Computed values

With r²SCAN, we obtain for dicesium lithium hexacyanochromate(III) (Fm-3m, cubic) a net moment of 0.00 μB/atom.
Calculations on PtTe2I (P2/m, monoclinic) with HSE yield a theoretical band gap of 0.00 eV.
Calculations on lithium chlorate (Pmn2_1, orthorhombic) with HSE yield a theoretical band gap of 5.19 eV.
With r2SCAN+rVV10, we obtain for CuAl2Cl7 (P-42_1m, tetragonal) a net moment of 0.00 μB/atom.